DFT results

Within rev-vdW-DF2//r2SCAN+rVV10, the etch step CF4(g) → CF3 (on 1 O) + F (on 1 Hf) (CF4 breaking its C-F bond) on clean monoclinic HfO₂(1̄11) surface (cell area 1.31 nm²) (remark: not checked against measurements) is found to have an adsorption energy E_ads prior to reaction, with negative values for exothermic adsorption of -0.25 eV and an energy of the product relative to the separated reactants of -1.89 eV.
Within HSE06 at r2SCAN's lattice, a defect pair of a H interstitial and a substitutional Si dopant in C [Fd3̄m] (charge -1, C3v symmetry, local vibrational mode: the 2nd highest of 2, 2-fold degenerate) is found to have a harmonic vibrational frequency of 1930 cm^-1.